* cadmium manganese niobium oxide Cd₂MnNbO₆ in C2: HSE06 hybrid DFT (remark: not the ground state) mean bond length at the Cd site for 3-fold coordination 2.269 Å